Relaxed structures from a DFT study of Cr on Mg's site in MgZnO2 (Pmc21)

They can include metastable forms and reference structures, such as a clean host or a free molecule. Learned potentials proposed many of the starting structures, and made any amorphous part.

A periodic cell (CrMg15O32Zn16, charge +4), relaxed in r2SCAN with forces of up to 0.26 eV/Å left:
64
Lattice="-6.5291 5.614 5.1527 -6.5291 5.614 -5.1527 -6.5291 -5.614 5.1527" pbc="T T T"
Mg -9.789 4.668 -2.567
Mg -6.526 4.651 -2.468
O -8.162 3.752 -2.014
O -4.889 3.752 -2.014
O -9.786 6.542 -1.989
Zn -11.208 9.243 -0.058
Mg -9.731 0.924 -0.013
Mg -3.321 0.924 -0.013
Mg -6.525 0.988 0.013
Zn -8.15 3.744 -0.021
Zn -4.903 3.746 -0.02
Zn -11.436 3.913 -0.047
Mg -9.792 6.542 -0.004
Mg -13.055 6.594 0.005
O -11.672 1.718 0.486
O -13.058 10.591 0.527
O -8.178 1.886 0.596
O -4.873 1.887 0.596
O -13.055 4.695 0.62
O -9.796 4.666 0.588
O -6.527 4.714 0.605
O -11.413 7.469 0.606
Mg -6.526 -0.936 2.546
Mg -6.525 4.535 2.535
Mg -9.793 -0.943 2.586
Zn -8.145 1.86 2.57
Zn -4.909 1.859 2.57
Mg -13.055 4.678 2.598
Mg -9.788 4.653 2.554
Zn -14.667 7.474 2.599
Zn -11.446 7.474 2.598
Zn -14.695 1.877 2.783
Zn -11.414 1.878 2.78
O -14.692 3.748 3.14
O -11.417 3.749 3.141
O -8.144 -1.872 3.173
O -4.909 -1.876 3.175
O -13.054 0.922 3.163
O -9.795 0.929 3.166
O -6.527 0.92 3.189
O -8.159 3.758 3.186
O -4.892 3.757 3.186
O -16.338 6.52 3.192
O -13.056 6.538 3.196
O -9.773 6.522 3.191
Cr -6.525 -4.686 5.127
Zn -8.145 -1.702 5.104
Zn -8.371 3.63 5.093
Zn -14.656 3.78 5.136
Zn -11.452 3.775 5.138
Mg -9.789 0.928 5.151
Mg -13.055 0.952 5.155
O -7.908 -3.895 5.634
O -9.785 -0.949 5.74
O -14.685 1.869 5.721
O -11.426 1.866 5.725
O -13.053 4.714 5.739
O -8.167 1.856 5.759
O -16.308 4.706 5.772
O -9.802 4.706 5.771
Zn -14.884 1.972 7.631
Zn -11.237 1.964 7.638
Mg -9.793 -0.962 7.706
O -13.051 0.888 8.621

A periodic cell (CrMg15O32Zn16, charge +2, atomic moments summing to 1.8 μB), relaxed in r2SCAN:
64
Lattice="-6.5291 5.614 5.1527 -6.5291 5.614 -5.1527 -6.5291 -5.614 5.1527" pbc="T T T"
Mg -9.796 4.658 -2.569
Mg -6.527 4.653 -2.551
O -8.156 3.759 -2.005
O -4.896 3.759 -2.006
O -9.788 6.537 -1.986
Cr -13.055 0.947 0.008
Mg -9.768 0.94 -0.012
Mg -3.284 0.94 -0.011
Mg -6.526 0.979 0.009
Zn -11.439 3.808 -0.021
Zn -8.149 3.754 -0.011
Zn -4.904 3.755 -0.012
Mg -13.055 6.579 0.005
Mg -9.799 6.566 0
Zn -11.34 9.329 -0.028
O -11.558 1.784 0.535
O -13.056 10.465 0.545
O -8.178 1.878 0.59
O -4.874 1.879 0.59
O -13.056 4.694 0.621
O -9.806 4.679 0.591
O -6.526 4.723 0.615
O -11.428 7.492 0.595
Mg -9.785 -0.955 2.584
Mg -6.525 -0.946 2.555
Zn -8.146 1.872 2.577
Zn -4.906 1.872 2.577
Mg -6.526 4.629 2.571
Mg -13.055 4.667 2.599
Mg -9.791 4.653 2.564
Zn -14.68 7.479 2.591
Zn -11.43 7.479 2.591
Zn -14.694 1.866 2.651
Zn -11.416 1.866 2.651
O -14.691 3.741 3.148
O -11.42 3.741 3.148
O -8.145 -1.871 3.169
O -4.907 -1.871 3.17
O -13.055 0.913 3.15
O -9.793 0.924 3.168
O -6.526 0.914 3.185
O -8.155 3.766 3.17
O -4.897 3.765 3.17
O -16.329 6.522 3.181
O -13.055 6.534 3.19
O -9.78 6.522 3.182
Zn -8.143 -1.806 5.131
Mg -13.055 0.958 5.127
Zn -8.24 3.716 5.125
Zn -14.677 3.751 5.148
Zn -11.434 3.751 5.149
Mg -9.783 0.953 5.154
O -8.022 -3.83 5.686
O -9.775 -0.935 5.743
O -14.679 1.852 5.744
O -11.431 1.853 5.745
O -8.153 1.879 5.748
O -13.055 4.706 5.74
O -16.314 4.705 5.765
O -9.797 4.705 5.765
Mg -9.79 -0.961 7.716
Zn -14.755 1.902 7.699
Zn -11.359 1.9 7.701
O -13.054 0.921 8.512

A periodic cell (CrMg15O32Zn16, atomic moments summing to 3.4 μB), relaxed in r2SCAN with forces of up to 0.18 eV/Å left:
64
Lattice="-6.5291 5.614 5.1527 -6.5291 5.614 -5.1527 -6.5291 -5.614 5.1527" pbc="T T T"
Mg -6.526 4.632 -2.566
Mg -9.787 4.661 -2.575
O -8.165 3.748 -1.976
O -4.888 3.747 -1.976
O -9.795 6.529 -1.964
Mg -9.779 0.953 -0.01
Mg -6.528 0.957 -0.007
Mg -3.274 0.953 -0.01
Zn -8.163 3.742 0.01
Zn -4.89 3.742 0.011
Zn -11.422 3.769 -0.01
Mg -13.056 6.585 0.002
Mg -9.784 6.575 0.004
Zn -11.408 9.355 -0.003
O -11.341 1.92 0.603
O -8.15 1.857 0.588
O -4.904 1.857 0.587
O -13.055 4.711 0.601
O -9.783 4.711 0.604
O -6.526 4.706 0.599
O -11.413 7.468 0.588
O -13.054 10.212 0.628
Mg -9.795 -0.955 2.579
Mg -6.527 -0.95 2.575
Zn -14.708 1.879 2.58
Zn -11.402 1.88 2.58
Zn -8.158 1.868 2.576
Zn -4.894 1.869 2.575
Mg -13.055 4.659 2.572
Mg -9.792 4.657 2.571
Mg -6.525 4.654 2.575
Zn -14.687 7.484 2.574
Zn -11.423 7.484 2.574
O -13.055 0.915 3.137
O -8.157 -1.858 3.154
O -4.894 -1.856 3.154
O -9.786 0.914 3.187
O -6.525 0.92 3.183
O -14.684 3.758 3.17
O -11.424 3.759 3.17
O -8.16 3.754 3.158
O -4.891 3.753 3.159
O -16.319 6.531 3.172
O -13.055 6.531 3.175
O -9.79 6.529 3.172
Cr -6.528 -4.652 5.139
Zn -8.161 -1.845 5.144
Mg -13.054 0.958 5.126
Zn -8.172 3.743 5.149
Mg -9.797 0.961 5.156
Zn -14.684 3.75 5.158
Zn -11.428 3.748 5.158
O -14.677 1.864 5.735
O -11.432 1.864 5.737
O -8.169 1.856 5.741
O -8.242 -3.694 5.757
O -9.798 -0.902 5.757
O -16.313 4.699 5.761
O -13.055 4.704 5.758
O -9.797 4.699 5.76
Mg -9.788 -0.957 7.724
Zn -14.698 1.875 7.727
Zn -11.412 1.877 7.728
O -13.054 0.925 8.326

A periodic cell (CrMg15O32Zn16, charge +1, atomic moments summing to 2.7 μB), relaxed in r2SCAN with forces of up to 0.25 eV/Å left:
64
Lattice="-6.5291 5.614 5.1527 -6.5291 5.614 -5.1527 -6.5291 -5.614 5.1527" pbc="T T T"
Mg -6.523 4.614 -2.563
Mg -9.789 4.66 -2.576
O -8.163 3.749 -1.988
O -4.885 3.748 -1.986
O -9.777 6.54 -1.986
Mg -9.79 0.958 -0.008
Mg -6.527 0.969 0.001
Mg -3.268 0.963 -0.009
Zn -11.443 3.805 -0.017
Zn -8.155 3.75 0.003
Zn -4.899 3.752 0.005
Mg -13.054 6.589 0.002
Mg -9.777 6.564 -0.003
Zn -11.362 9.314 -0.026
Cr -13.066 0.906 0.07
O -11.497 1.876 0.549
O -8.172 1.87 0.588
O -4.885 1.871 0.589
O -13.056 4.723 0.617
O -9.797 4.69 0.595
O -6.527 4.716 0.619
O -11.407 7.464 0.593
O -13.043 10.254 0.578
Mg -9.79 -0.952 2.577
Mg -6.525 -0.94 2.562
Zn -14.692 1.884 2.597
Zn -11.418 1.879 2.6
Zn -8.156 1.868 2.573
Zn -4.896 1.867 2.574
Mg -6.524 4.646 2.589
Mg -13.054 4.672 2.588
Mg -9.793 4.661 2.567
Zn -14.691 7.479 2.583
Zn -11.421 7.478 2.583
O -13.056 0.898 3.121
O -8.15 -1.857 3.155
O -4.9 -1.86 3.157
O -9.802 0.927 3.168
O -6.526 0.927 3.181
O -11.422 3.748 3.162
O -14.686 3.751 3.163
O -8.162 3.754 3.157
O -4.887 3.753 3.157
O -16.334 6.533 3.181
O -13.056 6.543 3.183
O -9.777 6.532 3.18
Zn -8.146 -1.794 5.133
Mg -13.055 0.952 5.112
Mg -9.802 0.957 5.15
Zn -8.211 3.707 5.126
Zn -14.681 3.752 5.159
Zn -11.427 3.754 5.157
O -8.098 -3.716 5.698
O -9.791 -0.914 5.75
O -14.669 1.858 5.748
O -11.441 1.861 5.748
O -8.17 1.857 5.744
O -13.054 4.705 5.747
O -16.322 4.706 5.757
O -9.784 4.709 5.755
Mg -9.787 -0.951 7.721
Zn -14.704 1.885 7.728
Zn -11.409 1.883 7.728
O -13.058 0.912 8.47

A periodic cell (CrMg15O32Zn16, charge +3, atomic moments summing to 0.9 μB), relaxed in r2SCAN with forces of up to 0.15 eV/Å left:
64
Lattice="-6.5291 5.614 5.1527 -6.5291 5.614 -5.1527 -6.5291 -5.614 5.1527" pbc="T T T"
Mg -9.792 4.664 -2.564
Mg -6.526 4.659 -2.523
O -8.157 3.76 -2.011
O -4.896 3.76 -2.011
O -9.786 6.544 -1.993
Mg -9.748 0.926 -0.016
Mg -3.304 0.926 -0.015
Mg -6.526 0.981 0.015
Zn -8.142 3.748 -0.017
Zn -4.91 3.748 -0.017
Zn -11.439 3.845 -0.025
Mg -13.055 6.581 0.006
Mg -9.8 6.552 -0.005
Zn -11.275 9.284 -0.043
O -11.595 1.735 0.495
O -8.178 1.88 0.592
O -4.873 1.88 0.591
O -13.055 4.689 0.625
O -9.802 4.668 0.586
O -6.526 4.723 0.619
O -11.424 7.48 0.604
O -13.055 10.54 0.557
Mg -9.789 -0.949 2.59
Mg -6.526 -0.943 2.555
Zn -8.139 1.87 2.572
Zn -4.914 1.87 2.572
Mg -6.526 4.606 2.568
Mg -13.055 4.674 2.6
Mg -9.787 4.651 2.556
Zn -14.67 7.48 2.599
Zn -11.441 7.479 2.599
Zn -14.694 1.875 2.713
Zn -11.416 1.875 2.711
O -14.693 3.748 3.142
O -11.417 3.748 3.142
O -8.145 -1.871 3.178
O -4.907 -1.872 3.179
O -13.055 0.924 3.154
O -9.794 0.93 3.16
O -6.526 0.913 3.19
O -8.154 3.766 3.179
O -4.897 3.766 3.179
O -16.332 6.519 3.181
O -13.055 6.534 3.197
O -9.777 6.519 3.182
Cr -6.526 -4.671 5.141
Zn -8.143 -1.769 5.127
Mg -9.781 0.939 5.149
Mg -13.055 0.954 5.138
Zn -8.305 3.671 5.11
Zn -14.667 3.761 5.143
Zn -11.444 3.76 5.143
O -7.985 -3.877 5.645
O -9.78 -0.945 5.738
O -14.683 1.855 5.731
O -11.427 1.855 5.732
O -13.055 4.706 5.742
O -8.157 1.867 5.757
O -16.309 4.701 5.772
O -9.801 4.701 5.771
Mg -9.795 -0.963 7.707
Zn -14.822 1.942 7.663
Zn -11.291 1.94 7.665
O -13.053 0.933 8.562

A periodic cell (CrMg39O80Zn40, charge +2, atomic moments summing to 1.8 μB), relaxed in r2SCAN:
160
Lattice="13.0582 0 0 6.5291 5.614 -10.3053 6.5291 11.228 5.1527" pbc="T T T"
Mg 9.804 4.642 -7.711
Mg 13.058 4.65 -7.723
Mg 16.311 4.64 -7.71
Mg 6.528 4.65 -7.666
Zn 11.437 7.492 -7.717
Zn 14.675 7.49 -7.716
Mg 9.803 10.283 -7.714
Mg 13.057 10.279 -7.721
Mg 16.31 10.284 -7.715
Mg 19.586 10.293 -7.706
Zn 8.161 7.486 -7.614
Zn 17.942 7.488 -7.614
O 17.951 9.366 -7.161
O 21.22 9.365 -7.161
O 6.523 6.528 -7.127
O 9.786 6.528 -7.143
O 13.056 6.523 -7.125
O 16.324 6.525 -7.14
O 11.427 9.367 -7.137
O 14.688 9.367 -7.137
O 13.055 12.154 -7.12
O 16.313 12.155 -7.118
O 19.585 12.158 -7.12
O 22.856 12.153 -7.117
Zn 11.436 3.739 -5.16
Zn 14.678 3.736 -5.157
Mg 13.056 6.566 -5.151
Mg 13.058 12.174 -5.151
Zn 14.775 14.931 -5.178
Zn 24.395 14.931 -5.175
Zn 4.886 3.727 -5.147
Zn 8.166 3.728 -5.149
Mg 6.526 6.555 -5.124
Mg 9.806 6.557 -5.149
Mg 16.307 6.556 -5.146
Zn 8.165 9.361 -5.142
Zn 11.428 9.355 -5.143
Zn 14.68 9.355 -5.143
Zn 17.943 9.362 -5.141
Mg 16.317 12.179 -5.144
Mg 19.588 12.191 -5.149
Mg 22.858 12.178 -5.144
Zn 17.968 14.97 -5.136
Zn 21.207 14.971 -5.141
O 6.527 4.676 -4.562
O 9.801 4.68 -4.556
O 16.311 4.679 -4.553
O 8.167 7.468 -4.589
O 11.426 7.47 -4.565
O 14.686 7.47 -4.565
O 17.945 7.469 -4.588
O 19.585 10.307 -4.574
O 11.44 13.105 -4.555
O 14.676 13.106 -4.555
O 17.948 13.091 -4.566
O 21.228 13.092 -4.567
O 13.057 16.083 -4.577
O 13.058 4.688 -4.547
O 9.793 10.308 -4.55
O 13.055 10.312 -4.539
O 16.317 10.308 -4.55
O 16.314 15.931 -4.529
O 19.588 15.934 -4.54
O 22.859 15.933 -4.528
Zn 4.909 1.861 -2.569
Zn 8.156 1.861 -2.569
Zn 11.356 1.901 -2.598
Zn 14.765 1.899 -2.597
Mg 6.528 4.644 -2.582
Mg 9.789 4.662 -2.583
Mg 13.058 4.669 -2.587
Mg 16.327 4.662 -2.581
Zn 8.161 7.478 -2.585
Zn 11.425 7.485 -2.574
Zn 14.682 7.486 -2.573
Zn 17.945 7.479 -2.584
Mg 9.796 10.263 -2.574
Mg 13.059 10.264 -2.566
Mg 16.322 10.263 -2.574
Mg 19.588 10.259 -2.599
Zn 11.431 13.08 -2.557
Zn 14.693 13.081 -2.556
Zn 17.96 13.083 -2.581
Zn 21.224 13.084 -2.583
O 4.89 3.743 -1.989
O 8.168 3.744 -1.991
O 11.434 3.741 -1.975
O 14.682 3.74 -1.975
O 6.525 6.523 -1.997
O 9.793 6.524 -1.973
O 13.055 6.523 -1.958
O 16.316 6.524 -1.972
O 8.158 9.359 -1.995
O 11.426 9.361 -1.98
O 14.692 9.361 -1.979
O 17.96 9.36 -1.994
O 9.794 12.139 -1.974
O 13.061 12.14 -1.962
O 16.329 12.139 -1.974
O 19.591 12.13 -1.992
O 11.426 14.976 -1.999
O 14.689 14.977 -2
O 17.96 14.964 -1.984
O 21.213 14.963 -1.982
Mg 3.288 0.934 0.007
Mg 9.772 0.935 0.006
Cr 13.059 0.945 0.024
Mg 6.531 0.965 0.018
Zn 4.91 3.75 -0.001
Zn 8.154 3.752 -0.004
Zn 11.434 3.828 -0.014
Zn 14.691 3.829 -0.014
Mg 6.53 6.571 -0.02
Mg 9.787 6.575 0.001
Mg 13.059 6.593 0.014
Mg 16.331 6.576 0.001
Zn 8.164 9.361 -0.008
Zn 11.431 9.356 0.01
Zn 14.696 9.356 0.01
Zn 17.965 9.362 -0.008
Mg 9.793 12.172 -0.007
Mg 13.061 12.173 0.011
Mg 16.33 12.174 -0.007
Mg 19.59 12.171 -0.037
O 1.496 1.787 0.547
O 11.563 1.788 0.547
O 4.88 1.869 0.595
O 8.181 1.87 0.595
O 3.259 4.681 0.611
O 6.531 4.702 0.607
O 9.805 4.68 0.61
O 13.062 4.693 0.618
O 8.155 7.48 0.586
O 11.418 7.47 0.598
O 14.701 7.47 0.598
O 17.964 7.48 0.586
O 9.79 10.309 0.605
O 13.063 10.304 0.616
O 16.336 10.309 0.604
O 19.592 10.328 0.631
O 11.419 13.077 0.597
O 14.703 13.077 0.597
O 17.977 13.072 0.611
O 21.203 13.07 0.612
Zn 4.896 7.474 2.568
Zn 8.153 7.475 2.568
Zn 11.42 7.492 2.587
Zn 14.692 7.491 2.588
Mg 6.529 10.233 2.576
Mg 9.803 10.263 2.567
Mg 13.059 10.266 2.587
Mg 16.316 10.264 2.565
O 8.16 9.377 3.178
O 11.422 9.372 3.185
O 14.696 9.372 3.182
O 17.957 9.376 3.179
O 9.781 12.134 3.202
O 13.061 12.141 3.197
O 16.341 12.134 3.201
O 19.589 12.137 3.375

A periodic cell (CrMg39O80Zn40, atomic moments summing to 3.4 μB), relaxed in r2SCAN with forces of up to 0.12 eV/Å left:
160
Lattice="13.0582 0 0 6.5291 5.614 -10.3053 6.5291 11.228 5.1527" pbc="T T T"
Mg 6.53 4.632 -7.722
Mg 9.796 4.656 -7.73
Mg 13.057 4.659 -7.731
Mg 16.319 4.655 -7.73
Zn 8.179 7.496 -7.726
Zn 11.424 7.487 -7.736
Zn 14.689 7.485 -7.735
Zn 17.937 7.493 -7.721
Mg 9.793 10.274 -7.735
Mg 13.057 10.271 -7.73
Mg 16.321 10.273 -7.734
Mg 19.586 10.276 -7.731
O 6.53 6.527 -7.167
O 9.795 6.528 -7.123
O 13.056 6.533 -7.131
O 16.318 6.526 -7.122
O 11.423 9.368 -7.14
O 14.691 9.367 -7.14
O 17.956 9.372 -7.135
O 21.217 9.373 -7.135
O 13.054 12.144 -7.125
O 16.32 12.145 -7.127
O 19.583 12.148 -7.128
O 22.846 12.145 -7.128
Zn 11.428 3.748 -5.156
Zn 14.689 3.748 -5.156
Mg 6.529 6.569 -5.178
Mg 9.798 6.567 -5.152
Mg 13.057 6.57 -5.16
Mg 16.316 6.567 -5.152
Mg 13.057 12.184 -5.151
Mg 16.329 12.173 -5.154
Mg 19.587 12.182 -5.156
Mg 22.845 12.175 -5.155
Zn 14.703 14.95 -5.151
Zn 17.952 14.967 -5.152
Zn 21.214 14.968 -5.152
Zn 24.468 14.954 -5.152
Zn 4.891 3.745 -5.15
Zn 8.166 3.745 -5.15
Zn 8.157 9.36 -5.145
Zn 11.423 9.36 -5.148
Zn 14.686 9.36 -5.147
Zn 17.953 9.359 -5.145
O 6.528 4.7 -4.564
O 13.058 4.698 -4.551
O 8.159 7.47 -4.58
O 11.427 7.475 -4.568
O 14.687 7.475 -4.568
O 17.956 7.469 -4.58
O 11.415 13.069 -4.563
O 14.701 13.067 -4.561
O 17.957 13.085 -4.564
O 21.217 13.086 -4.565
O 19.584 15.919 -4.551
O 9.797 4.696 -4.547
O 16.319 4.696 -4.547
O 9.789 10.305 -4.546
O 13.055 10.31 -4.548
O 16.322 10.304 -4.546
O 19.585 10.311 -4.548
O 13.058 15.84 -4.534
O 16.323 15.92 -4.55
O 22.846 15.919 -4.55
Zn 4.905 1.871 -2.573
Zn 8.162 1.871 -2.573
Zn 11.411 1.882 -2.571
Zn 14.712 1.881 -2.573
Mg 6.528 4.663 -2.586
Mg 9.79 4.665 -2.576
Mg 13.058 4.665 -2.58
Mg 16.325 4.665 -2.575
Zn 8.151 7.485 -2.587
Zn 11.421 7.49 -2.58
Zn 14.683 7.489 -2.58
Zn 17.954 7.485 -2.587
Mg 9.793 10.272 -2.575
Mg 13.058 10.274 -2.577
Mg 16.323 10.271 -2.575
Mg 19.587 10.271 -2.577
Zn 11.428 13.091 -2.574
Zn 14.697 13.09 -2.573
Zn 17.96 13.094 -2.573
Zn 21.224 13.094 -2.574
O 4.898 3.755 -1.994
O 8.159 3.755 -1.994
O 11.426 3.76 -1.992
O 14.69 3.758 -1.993
O 6.524 6.533 -1.978
O 9.787 6.539 -1.981
O 13.053 6.535 -1.976
O 16.319 6.54 -1.981
O 8.16 9.365 -1.99
O 11.426 9.369 -1.988
O 14.69 9.369 -1.989
O 17.956 9.365 -1.99
O 9.795 12.142 -1.969
O 13.062 12.145 -1.97
O 16.33 12.142 -1.969
O 19.592 12.142 -1.976
O 11.419 14.975 -1.984
O 14.698 14.975 -1.983
O 17.957 14.977 -1.991
O 21.216 14.977 -1.991
Mg 3.291 0.946 -0.006
Mg 6.53 0.949 -0.005
Mg 9.769 0.945 -0.005
Cr 13.054 0.961 -0.004
Zn 4.899 3.749 0.001
Zn 8.165 3.748 0.001
Zn 11.42 3.771 0
Zn 14.701 3.77 -0.001
Mg 6.53 6.57 -0.005
Mg 9.788 6.586 -0.007
Mg 13.058 6.577 -0.004
Mg 16.329 6.586 -0.007
Zn 8.164 9.365 0.001
Zn 11.431 9.364 0.001
Zn 14.697 9.364 0.001
Zn 17.965 9.365 0.001
Mg 9.795 12.186 0.002
Mg 13.06 12.184 0.001
Mg 16.327 12.186 0.002
Mg 19.589 12.187 -0.01
O 1.709 1.903 0.595
O 4.912 1.864 0.581
O 8.148 1.863 0.582
O 11.348 1.905 0.599
O 3.278 4.72 0.599
O 6.532 4.7 0.602
O 9.785 4.72 0.599
O 13.06 4.705 0.601
O 8.156 7.485 0.586
O 11.426 7.481 0.583
O 14.691 7.48 0.583
O 17.961 7.484 0.586
O 9.797 10.313 0.601
O 13.063 10.312 0.603
O 16.33 10.313 0.601
O 19.593 10.322 0.614
O 11.428 13.09 0.59
O 14.693 13.09 0.59
O 17.962 13.091 0.595
O 21.217 13.09 0.593
Zn 4.893 7.478 2.576
Zn 8.156 7.478 2.577
Zn 11.421 7.481 2.574
Zn 14.686 7.481 2.574
Mg 6.529 10.255 2.584
Mg 9.796 10.266 2.571
Mg 13.058 10.268 2.574
Mg 16.32 10.267 2.571
O 8.165 9.364 3.163
O 11.426 9.365 3.163
O 14.69 9.365 3.163
O 17.95 9.364 3.162
O 9.798 12.139 3.175
O 13.062 12.139 3.176
O 16.324 12.139 3.175
O 19.591 12.149 3.185

A periodic cell (CrMg39O80Zn40, charge +1, atomic moments summing to 2.7 μB), relaxed in r2SCAN with forces of up to 0.10 eV/Å left:
160
Lattice="13.0582 0 0 6.5291 5.614 -10.3053 6.5291 11.228 5.1527" pbc="T T T"
Mg 6.537 4.603 -7.707
Mg 9.801 4.646 -7.722
Mg 16.323 4.649 -7.728
Mg 13.061 4.656 -7.727
Zn 8.164 7.489 -7.686
Zn 11.428 7.495 -7.73
Zn 14.679 7.495 -7.727
Zn 17.939 7.5 -7.698
Mg 9.793 10.276 -7.73
Mg 13.055 10.275 -7.73
Mg 16.315 10.28 -7.73
Mg 19.585 10.291 -7.722
O 6.519 6.506 -7.192
O 16.326 6.533 -7.151
O 17.954 9.368 -7.155
O 21.214 9.362 -7.157
O 9.785 6.531 -7.148
O 13.054 6.533 -7.135
O 11.421 9.37 -7.14
O 14.688 9.371 -7.139
O 13.054 12.146 -7.121
O 16.319 12.147 -7.123
O 22.849 12.145 -7.124
O 19.584 12.157 -7.124
Zn 4.886 3.732 -5.154
Zn 8.17 3.732 -5.151
Zn 11.434 3.742 -5.154
Zn 14.684 3.738 -5.155
Mg 6.526 6.555 -5.181
Mg 9.796 6.566 -5.162
Mg 13.057 6.574 -5.161
Mg 16.317 6.565 -5.163
Mg 16.334 12.168 -5.15
Mg 19.591 12.193 -5.152
Mg 22.848 12.177 -5.152
Zn 14.762 14.911 -5.165
Zn 24.451 14.928 -5.166
Zn 21.221 14.979 -5.15
Zn 8.159 9.357 -5.149
Zn 11.42 9.358 -5.146
Zn 14.687 9.357 -5.145
Zn 17.951 9.356 -5.149
Mg 13.06 12.17 -5.15
Zn 17.967 14.973 -5.148
O 6.528 4.687 -4.578
O 9.799 4.693 -4.562
O 13.061 4.699 -4.558
O 16.316 4.691 -4.561
O 8.153 7.465 -4.593
O 11.423 7.471 -4.573
O 14.691 7.47 -4.573
O 17.958 7.465 -4.592
O 19.585 10.312 -4.567
O 11.428 13.078 -4.557
O 14.697 13.062 -4.555
O 17.955 13.093 -4.563
O 21.226 13.099 -4.565
O 13.098 15.881 -4.566
O 9.786 10.307 -4.547
O 13.054 10.303 -4.545
O 16.325 10.301 -4.545
O 16.323 15.927 -4.54
O 19.593 15.932 -4.544
O 22.876 15.941 -4.549
Zn 4.899 1.866 -2.57
Zn 8.16 1.869 -2.571
Zn 11.408 1.891 -2.568
Zn 14.699 1.875 -2.563
Mg 6.526 4.652 -2.598
Mg 9.788 4.665 -2.59
Mg 13.06 4.673 -2.593
Mg 16.321 4.658 -2.587
Zn 8.154 7.48 -2.592
Zn 11.421 7.487 -2.581
Zn 14.689 7.487 -2.581
Zn 17.955 7.477 -2.591
Mg 9.789 10.264 -2.571
Mg 13.059 10.263 -2.571
Mg 16.329 10.263 -2.57
Mg 19.587 10.265 -2.593
Zn 11.425 13.069 -2.564
Zn 14.701 13.069 -2.564
Zn 17.962 13.09 -2.576
Zn 21.225 13.091 -2.577
O 14.681 3.747 -1.987
O 4.892 3.751 -1.995
O 8.162 3.753 -1.997
O 11.43 3.762 -1.996
O 6.527 6.522 -1.99
O 9.788 6.532 -1.984
O 13.056 6.534 -1.976
O 16.322 6.527 -1.983
O 8.153 9.359 -1.991
O 11.423 9.364 -1.987
O 14.694 9.364 -1.986
O 17.964 9.356 -1.99
O 9.787 12.137 -1.963
O 13.061 12.137 -1.966
O 16.339 12.136 -1.962
O 19.593 12.136 -1.983
O 11.422 14.963 -1.998
O 14.704 14.96 -1.991
O 17.962 14.973 -1.986
O 21.221 14.975 -1.988
Mg 3.257 0.944 0
Mg 6.523 0.963 0.007
Mg 9.784 0.965 -0.002
Zn 4.899 3.75 -0.006
Zn 8.155 3.755 -0.008
Zn 11.427 3.835 -0.022
Zn 14.675 3.784 -0.01
Mg 6.528 6.57 -0.016
Mg 9.788 6.588 -0.01
Mg 13.06 6.596 -0.004
Mg 16.323 6.572 -0.008
Zn 8.161 9.362 0.001
Zn 11.431 9.362 0.002
Zn 14.699 9.361 0.003
Zn 17.965 9.357 0.002
Mg 9.787 12.179 0.009
Mg 13.061 12.178 0.008
Mg 16.335 12.178 0.009
Mg 19.589 12.176 -0.022
Cr 13.028 0.904 0.088
O 11.479 1.91 0.546
O 1.542 1.843 0.562
O 4.872 1.865 0.584
O 8.167 1.871 0.586
O 3.253 4.685 0.598
O 6.526 4.698 0.601
O 9.787 4.708 0.6
O 13.062 4.718 0.609
O 8.153 7.479 0.584
O 11.422 7.479 0.591
O 14.698 7.478 0.592
O 17.957 7.473 0.584
O 9.793 10.308 0.604
O 13.064 10.306 0.611
O 16.334 10.308 0.606
O 19.59 10.326 0.633
O 11.422 13.082 0.594
O 14.699 13.081 0.594
O 17.977 13.082 0.616
O 21.201 13.079 0.618
Zn 4.893 7.471 2.569
Zn 8.156 7.47 2.569
Zn 11.419 7.491 2.581
Zn 14.689 7.492 2.581
Mg 6.534 10.252 2.594
Mg 9.798 10.269 2.57
Mg 13.06 10.274 2.583
Mg 16.326 10.271 2.572
O 8.167 9.361 3.168
O 11.425 9.374 3.171
O 14.698 9.375 3.17
O 17.958 9.364 3.169
O 9.778 12.143 3.19
O 13.058 12.149 3.187
O 16.336 12.146 3.189
O 19.575 12.134 3.344
